- BaC₆Ta₄ (P4/mmm), +1% uniaxial strain parallel to [110]: CHGNet 0.3.0 (machine-learned potential) energy relative to the unstrained structure 0.814 meV per atom, tension-positive uniaxial stress 1.720 GPa
- Na2O (Fd-3m), -1% biaxial strain in the (111) plane: DFT (r2SCAN) energy relative to the unstrained structure 0.495 meV per atom, mean in-plane stress (negative in compression) -0.192 GPa
- anatase titanium dioxide (I4₁/amd), biaxially strained by -3% in the (001) plane, cell otherwise fixed: GFN1-xTB (tight binding) energy relative to the unstrained structure 23.43 meV per atom, mean in-plane stress (negative in compression) -13.40 GPa
- orthorhombic perovskite strontium molybdate(IV) (Imma), -0.75% uniaxial strain parallel to [001]: hybrid DFT (HSE06) energy relative to the unstrained structure 0.451 meV per atom, tension-positive uniaxial stress -1.577 GPa
- As₃Cd₂PPbSn (P1), under biaxial strain of +2% in the (001) plane: PET-OMat-S (machine-learned potential) energy relative to the unstrained structure 4.142 meV per atom, mean in-plane stress (negative in compression) 1.101 GPa
- Cs2InF5 (P4/mmm), -0.75% biaxial strain in the (001) plane: GAM energy relative to the unstrained structure 0.453 meV per atom, mean in-plane stress (negative in compression) -0.237 GPa
- Ag₆Au₂Mn (P-1), -2% uniaxial strain parallel to [100]: DFT (PBEsol) (remark: doubtful) energy relative to the unstrained structure 1.297 meV per atom
- NaIn4I5 (R-3m), +2.4% biaxial strain in the (0001) plane: DFT (PBEsol) energy relative to the unstrained structure 1.933 meV per atom, mean in-plane stress (negative in compression) 0.334 GPa
- Au₃In (Pmmn), under biaxial strain of +2.25% in the (001) plane: DFT (PBEsol) (remark: doubtful) energy relative to the unstrained structure 6.712 meV per atom
- C₁₀H₁₀F₆ClN₂P (C2/m), +1.5% [100]/[010] shear strain: rVV10 energy relative to the unstrained structure 0.009 meV per atom, shear stress τ 0.018 GPa
- AlPtZr (P-62m), -2% uniaxial strain parallel to [1-100]: DFT (PBEsol) energy relative to the unstrained structure 2.469 meV per atom, tension-positive uniaxial stress -1.754 GPa
- AsCsCu (C2/m), under biaxial strain of -1.5% in the (100) plane: HSE12s (remark: doubtful: the k-mesh, or the interpolation on it, may be too coarse) energy relative to the unstrained structure 2.975 meV per atom, mean in-plane stress (negative in compression) -0.980 GPa
- delta′-Ti2N (I41/amd), +1.5% biaxial strain in the (110) plane: GFN1-xTB (tight binding) energy relative to the unstrained structure 4.846 meV per atom, mean in-plane stress (negative in compression) 3.877 GPa
- Bi2O3 (P-421c), -0.5% uniaxial strain along [110]: DFT (PBEsol) energy relative to the unstrained structure 0.188 meV per atom, tension-positive uniaxial stress -0.362 GPa
- NaBaCoH6 (F-43m), +3.38% shear strain between [110] and [001]: PET-OMat-S (machine-learned potential) energy relative to the unstrained structure 0.398 meV per atom, shear stress τ 0.325 GPa
- CuRuSr₂Zn₆ (C2/m), under biaxial strain of +2% in the (001) plane: PET-OMat-S (machine-learned potential) energy relative to the unstrained structure 2.913 meV per atom, mean in-plane stress (negative in compression) 1.087 GPa